Crystal; Case; Functional; Remark; Result
reduced-density amorphous InGaZnO4 (ρ = 5.53 g cm⁻³); "O atom (bonded to 2 Ga and 1 Zn; 3.18 Å from the defect) at interstitial H (charge +1; as a hydroxyl; nearest metals Ga at 2.4 Å, Ga at 2.6 Å, Zn at 2.6 Å, Zn at 2.9 Å and Ga at 3.0 Å)"; DFT-r2SCAN; "not checked against measurements; a learned potential made the glass; without the cell's charged background, about 0.2 eV higher per unit of positive charge; with the core hole its sign may differ"; "initial-state O 1s binding-energy shift (relative to its element's mean in the defect-free film) 0.50 eV; initial-state O 1s binding-energy shift (relative to the same atom without the defect) 0.11 eV"
a-SiO2 with an OH site density of 4.1 sites/nm²; "reaction O-[C3H9Si]* + Ru(EtCp)2 → O-Ru(EtCp)* + [C3H9Si]EtCp (Ru(EtCp)2 = bis(ethylcyclopentadienyl)ruthenium) at a full inhibitor layer of (dimethylamino)trimethylsilane (bound by SiMe3(NMe2) + H* → SiC3H9* + C2H7N; 2.8 per nm²), less one molecule per cell,, A = 1.45 nm², P = 10 Pa"; transition-state theory on r²SCAN+rVV10; "not checked against measurements; a higher saddle may lie on the way; from a constrained structure, not a true saddle; one patch of a glass that a learned potential made; the separated products may be too high; the slab has a lower form; with estimated vibrations"; "log10 of the net rate per site in s⁻¹, ignoring competing reactions (150 °C) -41.7; log10 of the net rate per site in s⁻¹, ignoring competing reactions (250 °C) -34.3; log10 of the net rate per site in s⁻¹, ignoring competing reactions (350 °C) -29.3"